- MgZn2PAs (P3m1, no. 156): PBE0@PBE calculated lowest direct band-gap energy E_dir 2.324 eV